Calculated properties

r2SCAN+rVV10 run on (021)-oriented mullite-type Al₅BO₉ surface (remark: may be polar) finished: surface energy σ = 1.57 J/m²
r2SCAN meta-GGA run on (110)-oriented AlCu₂InS₂Se₂ surface in C2, No. 5 finished: surface energy σ = 0.48 J/m²